ωB97X-D3(BJ) predicts that gaseous Fe(CO)3(PH3)⁺ (doublet, cation of: tricarbonyl(phosphine)iron) (remark: a ground state's spin is unsure) has a phosphine ligand Hirshfeld spin population of -0.01.
ωB97X-D3(BJ) predicts that gaseous ScCl3(PH3)⁻ (doublet, anion of: trichloro(phosphine)scandium) has a phosphine ligand Hirshfeld spin population of 0.13.